formula & symmetry & case & theory & remark & result \\
\hline
diamond(100)-(2×1), with one H on each dimer atom, after replacing 11.9 H per nm² by Br & - & in-plane supercell area: 1.01 nm2 & RPBE//r²SCAN+rVV10 & a rebuilt layer, which a real surface needn't reach; r2SCAN+rVV10 missed its lab check on level shifts & modification-induced vacuum level shift, measured against the potential deep inside the slab 2.02 eV \\
gaseous SO2H2 & - & name: dihydridodioxosulfur & G0W0@ωB97X-D3(BJ)//ωB97X-D3(BJ) & not checked against measurements & binding energy of the occupied level numbered 7 from the HOMO, degenerate sets counted once 23.4 eV; binding energy of the occupied level numbered 8 from the HOMO, degenerate sets counted once 32.2 eV; binding energy of the occupied level numbered 9 from the HOMO, degenerate sets counted once 34.8 eV \\
a-Si₃N₄ terminated by F (4.3 nm⁻²) and NH (4.3 nm⁻²) & - & surface N atom (bonded to H and Si, and to C of the adsorbate; 0.2 Å below the adsorbate-free surface's top heavy atom) beside reacted CO (inserted into a surface Si-N bond), at a coverage of 0.86/nm² & r²SCAN ΔSCF on r²SCAN+rVV10 geometries & its lab check passed, but had no case like this; one small patch, and a learned potential made the glass; the surface is metastable, as it has a lower form; other products may be lower & N 1s BE (vs. E_vac of the adsorbate-free surface, one-point calibration to experiment) 403.92 eV; N 1s relative binding energy (substrate line set to zero) 1.10 eV; initial-state term of ΔEB(N 1s) relative to the substrate line 0.62 eV; relaxation contribution to the N 1s chemical shift with respect to the substrate peak 0.48 eV \\
the reaction SiHCl3* → SiCl3* + H* on Ru/Si-terminated CsCl-type RuSi(110) precovered with 6.2 CO per nm² & - & 0.97 nm² cell & RPBE//rev-vdW-DF2 & DFT didn't follow the whole path & transition-state energy relative to the gas-phase reactant 1.30 eV \\
an O vacancy with added Se near the interface of amorphous Al2O3 on amorphous InGaZnO4 & - & 0.2 Å into the amorphous InGaZnO4 from interface 1 & HSE06 & one site in one model; a lower structure may be missing; its depth differs with its charge; not checked against measurements & Se binding energy at fixed charge state q = +2 (free-atom reference, positive = bound) 1.31 eV \\
P63mc phase of InN incorporating 2.0×10²¹ Se atoms per cm³ in place of 6.25% of its N atoms & - & periodically repeated neutral dopants, lattice constants fixed at the undoped r2SCAN values, no SOC & r2SCAN & not checked against measurements & Fermi energy above the conduction band edge for jellium doping of the pure host to the same electron density 2.067 eV \\
6-layer WSe₂ multilayer stacked AbA BcB CaC AbA BcB AbA from the bottom up & - & stacking sequence read from the bottom up, capital letters denote anions & optB86b-vdW & not checked against measurements & absolute VBM position (referenced to the vacuum above) -5.041 eV; conduction band edge with respect to the vacuum level above the slab -4.030 eV \\
HfO₂/SiO₂/Si(110) & - & O vacancy (charge +2; 2.9 Å into the amorphous HfO2 from the SiO2/HfO2 interface nearest the channel's upper face; nearest its centre are O at 0.2 Å, Hf at 2.2 Å and Hf at 2.2 Å) in a stack & PBEsol on HSE06 geometries & atoms' shifts narrowly missed their lab check; one small model of the interface; atoms move off their sites; the defect has rebonded away from its first site & defect-induced O 1s core-level binding energy shift (initial-state approximation, single atom at 2.6 Å from the defect centre, higher-valued of 2 groups there) 0.33 eV; initial-state O 1s binding energy shift due to the defect, for a single atom 2.7 Å from the defect centre 0.19 eV; initial-state O 1s BE shift due to the defect for the atom with the 3rd highest of 3 distinct values 2.8 Å from its center 0.31 eV; defect-induced chemical shift of the oxygen 1s binding energy (initial state, one atom, 2nd highest value among 3 environments at 2.8 Å from the defect centre) 0.54 eV; initial-state ΔBE(O 1s) due to the defect (single atom, highest ΔBE of 3 site types 2.8 Å from defect center) 1.00 eV; initial-state O 1s binding energy shift due to the defect, for a single atom 3.1 Å from the defect centre 0.42 eV \\
BaTiO₃ perovskite, Ba site shared with 1 Bi and 1 K per 8 formula units & - & lowest-energy config. found, stress = 0, SG Cm, pseudocubic a ≤ b ≤ c & PBEsol & not checked against measurements; functionals give different space groups; includes local shifts around the defects & average polar displacement of Ti along a 0.007 Å; average Ti polar off-centering along b 0.007 Å; average polar displacement of Ti along c 0.219 Å \\
tetragonal SrTiO₃ & I4/mcm & pair made of an O vacancy and Ti-site Al, charge +1, on the O site with 2 Ti at 1.96 Å and 4 Sr at 2.76 Å, atom: Ti with 5 O at 1.78 to 1.93 Å, 2.1 Å from the defect & r2SCAN & - & net Bader charge on Ti in the ground state 2.20 e; Δq_Bader(Ti) relative to the pristine bulk -0.09 e \\
diffusion of the pair of substitutional S and a vacancy on Ru sites along the Σ5 (310)[001] symmetric tilt grain boundary in CsCl-type RuAl & - & - & r2SCAN & not checked against measurements; may depend on the cell's width; the defect's lowest form includes an antisite, and might come apart & energy change on moving the defect from bulk RuAl to the boundary (negative if energetically favourable) -2.47 eV \\
reaction 2 Al(CH3)3(g) + 1/2 [NiCl2]2(g) → Ni(s) + 2 Al(CH3)2Cl(g) + 2 CH3(g) & - & - & ωB97M-V with measured sublimation enthalpies & this method missed its lab check & reaction enthalpy at 298 K 0.49 eV \\